First-principles data

We ran scalar-relativistic r2SCAN on a free pair of neutral beryllium and chlorine atoms (spin-polarized (unrestricted), lowest state found) and found that its net number of unpaired electrons at 0.3 Å is 1, its net number of unpaired electrons at 0.35 Å is 1, its net number of unpaired electrons at 0.4 Å is 1, its net number of unpaired electrons at 0.45 Å is 1, its net number of unpaired electrons at 0.5 Å is 1 and its net number of unpaired electrons at 0.6 Å is 1.
We ran ωB97M-V//ωB97X-D3(BJ) on gaseous Ta(SH)3 (name: tris(sulfanyl)tantalum) (remark: not checked against measurements) and found that its VDE of the rearranged anion is 2.21 eV.
We ran PBEsol on interstitial B at the metastable form of the coincidence interface of Al-terminated θ-CuAl2(001) with N-terminated WC-type TaN(0001) (areal solute density 1/1.08 nm⁻², commensurate 3:15 surface cells, θ = 15°, ε(TaN) = 0.1%, -3.7%) (remark: the same calculation in r2SCAN missed its lab check; an idealized interface, with no sites tried inside the TaN; the clean interface may be only metastable; a lower structure may exist; the fracture surfaces are metastable; the conductor would break within itself first) and found that its Rice-Wang change in work of separation per solute atom, solute on the CuAl2 fracture surface (negative if embrittling) is -0.21 eV.
We ran ωB97M-V//ωB97X-D3(BJ) on the breakup of the free negative ion SiHF2Br⁻ into SiHFBr and F⁻ fragments (remark: not checked against measurements) and found that its energy of dissociation at 0 K is 3.53 eV.
When Zr on In's site in InAl7N8 in Cm (an ordered alloy) is calculated with r2SCAN, the Bader charge of the Zr atom in charge state +1 is 2.30 e.
We ran r2SCAN on Sn at the coincidence interface of Mo(110) with β-Si3N4(0001) (one solute atom per 1.05 nm², matched at 15:2 surface cells, rotated by 19.5°, Si3N4 strained by 3.6% and 1.5%) (remark: this method missed its lab check; an idealized interface, with no sites tried inside the Si3N4; the fracture surfaces are metastable; includes a transfer of charge that parted faces wouldn't have) and found that its Rice-Wang change in work of separation per solute atom, solute on the Si3N4 fracture surface (negative if embrittling) is -0.28 eV and its change in ideal work of separation per unit area on solute segregation, solute remaining on the Si3N4 surface is -0.04 J m⁻².
When one Li atom on freestanding single-layer h-BN with an isolated N monovacancy (transition-state structure for through-plane migration across the sheet) is calculated with r2SCAN+rVV10, the energy required to deform the sheet is 2.89 eV.
When wurtzite ZnS doped with 8.33% Mg on the cation sites (σ = 0, single SQS configuration, Zn44Mg4S48) is calculated with r2SCAN+rVV10, the effective CN of Zn is 4.0, the average first-shell bond length of Zn is 2.329 angstrom, the effective CN of Mg is 4.0, the average first-shell bond length of Mg is 2.415 angstrom, the effective CN of S is 4.0 and the average first-shell bond length of S is 2.335 angstrom.
We ran ωB97M-V//ωB97X-D3(BJ) on the gas-phase dissociative electron attachment e⁻ + Hthd → thd + H⁻ (parent molecule: 2,2,6,6-tetramethyl-3,5-heptanedione (enol), thd: the neutral radical of the 2,2,6,6-tetramethyl-3,5-heptanedionato ligand) (remark: not checked against measurements) and found that its thermochemical reaction threshold ΔE(0 K) is 3.40 eV.
When N2_ads → 2 N_ads on Ru(0001) (NH precoverage = 5.9 nm⁻²) (supercell area of 1.02 nm²) is calculated with r2SCAN+rVV10//rev-vdW-DF2 (remark: not checked against measurements), the reaction energy with each species adsorbed separately is -0.63 eV.
When the (H_i + C_S) complex in 2H-WS2 (2H polytype, at the measured lattice, charge -1, atom: S with 3 W at 2.40 Å and 1 C at 2.77 Å, 2.8 Å from the defect) is calculated with HSE06 ΔSCF on r2SCAN geometries (remark: such values missed their lab check, which had only other elements), the S 2p binding energy shift with respect to the pristine bulk is -0.58 eV.
We ran CCSD(T)//ωB97X-D3(BJ) on gaseous ScH2(OH) (name: dihydrido(hydroxo)scandium) (remark: not checked against measurements) and found that its IE_v is 9.72 eV, its adiabatic ionisation energy to the rearranged cation is 7.42 eV, its VEA is 0.26 eV, its EA_ad is 0.55 eV and its negative-ion vertical detachment energy is 0.83 eV.